{"formula": "NO adsorbed on Si(100)-(2×1), with one F on each dimer atom", "case": "coverage 0.85 per nm², reacted: its N on 2 Si, its O on 1 Si, inserted into a surface bond, and in the surface 2 Si-Si bonds opened", "xc": "rev-vdW-DF2//r2SCAN+rVV10", "remark": "not checked against measurements; other products may be lower", "reactive adsorption energy relative to the gas-phase molecule (negative = exothermic) [eV]": -1.90}
{"formula": "SF4 adsorbed on the fluorinated m-HfO2(-111) surface with a surface F density of 18.3 nm⁻²", "case": "coverage 0.76 per nm², reacted: split into SF3 (unbound) and F (on Hf), 1 S-F bond opened", "xc": "rev-vdW-DF2//r2SCAN+rVV10", "remark": "not checked against measurements; the surface is metastable, as it has a lower form; other products may be lower", "reactive adsorption energy relative to the gas-phase molecule (negative = exothermic) [eV]": -0.75}
{"formula": "BuPO3H2 adsorbed on dried amorphous SiO2, with strained, exposed Si and 1.4 free OH per nm²", "case": "coverage 0.69 per nm², reacted: split into C4H10PO3 (on Si) and H (on O), 1 O-H bond opened", "xc": "rev-vdW-DF2//r2SCAN+rVV10", "remark": "the same calculation in r2SCAN+rVV10 missed its lab check; one small patch, and a learned potential made the glass; the surface is metastable, as it has a lower form; other products may be lower", "reactive adsorption energy relative to the gas-phase molecule (negative = exothermic) [eV]": -3.12}